First-principles data

compound & space group & theory & result \\
\hline
Rb2MnI2Br4 & No. 139 & r2SCAN+U+rVV10 & calculated fundamental gap including spin–orbit effects 0.00 eV \\
Cs2RbYCl6 & No. 59 & r2SCAN+rVV10 & occupied Cl 3p band centre relative to the VBM -0.85 eV \\